At the r2SCAN meta-GGA level, Mo(Co) in Heusler Co2MnGa (Fm-3m) (1 in 16) (remark: doubtful) shows a DOS within ~0.4 eV of EF of 0.816 states/eV per atom, a spin polarisation in the vicinity of the Fermi level of -3.60 %, a net spin magnetic moment per cell of 34.32 μB and a maximum site-projected spin moment of 3.070 μB.
At the r2SCAN meta-GGA level, neutral Zr(Mg) (site 4 of 5) in CaMg14Zr (P4/mmm) (32-atom cell) shows a DOS within ~0.4 eV of EF of 0.562 states/eV per atom.
According to r2SCAN meta-GGA, neutral O(i) in V3Pd2 (I4/mmm) (25-atom cell) has a DOS within ~0.4 eV of EF of 0.818 states/eV per atom.
According to MS-B86bl, Nb2MoSe2Te4 (P3m1) has a DOS within ~0.4 eV of EF of 0.625 states/eV per atom.
According to HISS, Co substituting for Cu in La3Cu (Pnma) (12.5% Co) has a DOS within ~0.4 eV of EF of 0.950 states/eV per atom.
According to HSEsol, Ir substituting for Pt in PtPd6Au (P4/mmm) (1 in 4) has a DOS within ~0.4 eV of EF of 1.011 states/eV per atom.
According to DFT-LDA, Ag substituting for Au in SrAuP (P-6m2) (12.5% Ag) has a DOS within ~0.4 eV of EF of 0.223 states/eV per atom.
According to N12, C(N) (site 1 of 2) in Ga5AlN2As4 (Cm) (1 in 6) has a DOS within ~0.4 eV of EF of 0.132 states/eV per atom.
At the HSE06+D3(BJ) level, P(S) (next to 2 Ta and 1 W) in Ta3WS6Te2 (P1) (1 in 24) (remark: doubtful: the cells may differ in a second way, such as a distortion that only some of them made, so their differences needn't come from the stated change) shows a DOS within ~0.4 eV of EF of 0.325 states/eV per atom.
At the optB86b-vdW level, Cs2IrClBr5 (I4mm) shows a DOS within ~0.4 eV of EF of 0.696 states/eV per atom, a spin polarisation in the vicinity of the Fermi level of -31.15 % and a maximum site-projected spin moment of 0.633 μB.
At the vdW-DF2 level, Bi(Te) in AgTeF6 (P-31c) (1 in 4) shows a DOS within ~0.4 eV of EF of 0.191 states/eV per atom.
At the HSE06 hybrid DFT level, neutral V(Zn) (site 2 of 4) in SrCa3Zn8 (Cm) (36-atom cell) shows a DOS within ~0.4 eV of EF of 0.451 states/eV per atom.
At the r2SCAN meta-GGA level, ScFeCo2C (P4/mmm) shows a DOS within ~0.4 eV of EF of 0.539 states/eV per atom, a spin polarisation in the vicinity of the Fermi level of 10.24 %, a single-crystal elastic constant C11 of 188.5 GPa, a single-crystal elastic constant C12 of 218.5 GPa, a single-crystal elastic constant C13 of 95.12 GPa and a single-crystal elastic constant C33 of 296.3 GPa.
At the r2SCAN meta-GGA level, S(Te) (next to 4 Ba and 2 La) in BaLaTe2 (P4/mmm) (1 in 16) shows a DOS within ~0.4 eV of EF of 0.536 states/eV per atom.
At the DFT-LDA level, neutral Y(Sc) in Y2Sc2BBr5 (C2/m) (30-atom cell) shows a DOS within ~0.4 eV of EF of 0.405 states/eV per atom.
At the HSE06 hybrid DFT level, Sr3MgAl8 (R3m) (remark: doubtful) shows a DOS within ~0.4 eV of EF of 0.473 states/eV per atom.
According to r2SCAN meta-GGA, Ti(V) (6-fold site) in V3Mo3B4 (C2) (1 in 9) has a DOS within ~0.4 eV of EF of 0.401 states/eV per atom.
According to HSE06 hybrid DFT, Bi(Au) in L12 Au3Cu (1 in 24) (remark: doubtful) has a DOS within ~0.4 eV of EF of 0.263 states/eV per atom.
At the DFT (PBEsol) level, Mo(Cr) in CrRh7 (Fm-3m) (1 in 4) shows a DOS within ~0.4 eV of EF of 1.163 states/eV per atom, a spin polarisation in the vicinity of the Fermi level of 13.78 % and a maximum site-projected spin moment of 2.220 μB.
According to BEEF-vdW, neutral Ca(i) in Ca3YIn12 (P4/mmm) (32-atom cell) has a DOS within ~0.4 eV of EF of 0.470 states/eV per atom.
At the r2SCAN meta-GGA level, Mg2Ag3Cd3 (P-6m2) (remark: doubtful) shows a DOS within ~0.4 eV of EF of 0.274 states/eV per atom.
According to HSE06 hybrid DFT, Ti4W4C5 (R3m) has a DOS within ~0.4 eV of EF of 0.328 states/eV per atom.
At the DFT (PBEsol) level, CuAl2O4 (Fd-3m) shows a DOS within ~0.4 eV of EF of 0.485 states/eV per atom, a spin polarisation in the vicinity of the Fermi level of -69.99 % and a maximum site-projected spin moment of 0.632 μB.
At the HSEsol level, ZrRhGa (Amm2) shows a DOS within ~0.4 eV of EF of 0.487 states/eV per atom.
At the r2SCAN meta-GGA level, Fe5AgGe2 (R3m) (close pair) shows a DOS within ~0.4 eV of EF of 0.643 states/eV per atom, a spin polarisation in the vicinity of the Fermi level of -50.10 %, a net spin magnetic moment per cell of 26.62 μB and a maximum site-projected spin moment of 2.884 μB.
At the DFT (PBEsol) level, a neutral Si interstitial in SnSi15 (P3m1) (64-atom cell) (remark: doubtful: a label or description may not fit the structure that was computed) shows a DOS within ~0.4 eV of EF of 0.102 states/eV per atom.
According to r2SCAN meta-GGA, Gd(Ti) in CsCl-type TiRu (1 in 16) has a DOS within ~0.4 eV of EF of 0.268 states/eV per atom, a spin polarisation in the vicinity of the Fermi level of -2.97 %, a net spin magnetic moment per cell of 7.128 μB and a maximum site-projected spin moment of 6.805 μB.
According to r2SCAN meta-GGA, neutral Mn(Sb) in MnSnSb2O8 (Cmmm) (24-atom cell) (remark: not the ground state) has a DOS within ~0.4 eV of EF of 0.143 states/eV per atom, a spin polarisation in the vicinity of the Fermi level of 99.17 %, a net spin magnetic moment per cell of 12 μB and a maximum site-projected spin moment of 3.973 μB.
At the vdW-DF level, Y4RuIr2 (R-3m) shows a DOS within ~0.4 eV of EF of 0.533 states/eV per atom.
At the DFT (PBEsol) level, Ba5Ge2Bi (I4/mcm) shows a DOS within ~0.4 eV of EF of 0.562 states/eV per atom.
According to rev-vdW-DF2, neutral V(In) in MgSc2Au4In (R-3m) (32-atom cell) has a DOS within ~0.4 eV of EF of 0.507 states/eV per atom.
At the DFT (PBEsol) level, WMo3Cu2Al10 (Cmmm) shows a DOS within ~0.4 eV of EF of 0.192 states/eV per atom.